Simulation summary

With DFT (r2SCAN), we obtain for tetragonal LiCuInAlTe4 (space group I-4, no. 82) (+3% uniaxial strain along [110], other dimensions held) a strain-induced change in total energy of 5.443 meV/atom and a uniaxial stress σ (positive in tension) of 1.869 GPa.
Calculations on HP-bismuth sesquioxide (space group P31c, no. 159) (-1.6% biaxial strain in the (10-10) plane) with DFT (r2SCAN) yield a strain-induced change in total energy of 2.676 meV/atom and an average of the two in-plane principal stresses (tension taken as positive) of -1.747 GPa.
Calculations on Sr2PtH4 (space group I4/mmm) (-1% biaxial strain in the (001) plane) with r²SCAN+D3(BJ) yield a strain-induced change in total energy of 0.924 meV/atom and an average of the two in-plane principal stresses (tension taken as positive) of -1.049 GPa.
With DFT-PBEsol, we obtain for cinnabar CdTe (space group P3121) (-1.2% biaxial strain in the (10-10) plane) a strain-induced change in total energy of 1.978 meV/atom and an average of the two in-plane principal stresses (tension taken as positive) of -0.881 GPa.
Calculations on tetragonal Zr2AgAl (space group P4/mmm, no. 123) (+1.5% uniaxial strain along [110], other dimensions held) with EAM (force field) yield a strain-induced change in total energy of 1.665 meV/atom and a uniaxial stress σ (positive in tension) of 1.724 GPa.
Calculations on tetragonal zircon BiVO4 (space group I41/amd) (+2.25% biaxial strain in the (001) plane) with DFT (r2SCAN) yield a strain-induced change in total energy of 8.007 meV/atom and an average of the two in-plane principal stresses (tension taken as positive) of 3.746 GPa.
Calculations on ZrTiSe4 (space group P2/m) (+3% biaxial strain in the (100) plane, other dimensions held) with HSE06+D3(BJ) yield a strain-induced change in total energy of 18.76 meV/atom and an average of the two in-plane principal stresses (tension taken as positive) of 4.295 GPa.
Calculations on monoclinic HfO2 (space group P21/c) (+2% biaxial strain in the (010) plane, other dimensions held) with DFT (r2SCAN) yield a strain-induced change in total energy of 11.96 meV/atom and an average of the two in-plane principal stresses (tension taken as positive) of 8.722 GPa.
Calculations on zinc blende mercury(II) selenide (space group F-43m, no. 216) (+1% biaxial strain in the (110) plane) with DFT (r2SCAN) yield a strain-induced change in total energy of 1.268 meV/atom and an average of the two in-plane principal stresses (tension taken as positive) of 0.705 GPa.
With Stillinger-Weber (force field), we obtain for Zn5S4Te (space group P3m1) (-2% uniaxial strain along [1-100]) a strain-induced change in total energy of 3.345 meV/atom and a uniaxial stress σ (positive in tension) of -2.401 GPa.
With DFT (r2SCAN), we obtain for B3N2P (space group Imm2) (-1.5% biaxial strain in the (100) plane, other dimensions held) a strain-induced change in total energy of 9.085 meV/atom and an average of the two in-plane principal stresses (tension taken as positive) of -12.44 GPa.
Calculations on triclinic CuAgAl2C2O2Cl8 (space group P1, no. 1) (+1.5% uniaxial strain along [010], other dimensions held) with r²SCAN+D3(BJ) yield a strain-induced change in total energy of 0.523 meV/atom and a uniaxial stress σ (positive in tension) of 0.460 GPa.